First-principles data

Calculations on C$_5$H$_8$NO$_3$PS in No. 14 with r2SCAN+rVV10 shifted to the HSE06 gap yield a refractive index at 589 nm for light polarized at 5° to a of 1.65, a n (E ∥ b, λ = 589 nm) of 1.82 and a principal refractive index at 589 nm (axis nearly normal to the ab plane) of 1.88.
With r2SCAN shifted to the HSE06 gap, we obtain for MgTiSiO$_5$ in No. 1 a refractive index n (λ → ∞) of 1.93, a high-frequency dielectric constant ε$_∞$ of 3.73, a n at 589 nm of 1.98, a Δn(λ → ∞) of 0.154, a double refraction for 589 nm light of 0.177 and an Abbe value of 27.